First-principles data

| Formula | Space group | Case | Method | Result |
|---|---|---|---|---|
| Cu7S3Cl4 | I-4m2, tetragonal | (0 0 1) face | r²SCAN | γ_surf 0.12 J/m2 |
| Zn4Sb2Te3 | P-4m2 | - | r²SCAN+rVV10 with the gap of HSE06, with independent particles | largest principal refractive index at 1550 nm 3.11 |
| Y2Mo2O7 | I4_1/a, tetragonal | - | r²SCAN+U | shear modulus 92 GPa; Young's modulus E 239 GPa |
| Pt2Ag | P-3m1 | - | optB86b-vdW | ρ 17.47 g/cm3; ΔE vs. competing phases 30 meV/atom; total DOS at the Fermi energy 1.05 per eV per atom |
| CuCdZnAlTe4 | I-4, tetragonal | - | r²SCAN | formation energy from the elements -0.49 eV atom⁻¹ |
| RbGaTe2 | C2/m, monoclinic | - | r²SCAN+rVV10 | calculated band-gap energy 1.69 eV |
| K4Ga4Ge12Si7 | P-43n, cubic | - | r²SCAN | formation energy from the elements -0.15 eV atom⁻¹ |
| Y2HfO5 | C2/c | - | HSE06 | calculated minimum direct energy gap 5.23 eV; calculated band gap in the presence of spin-orbit coupling 5.23 eV |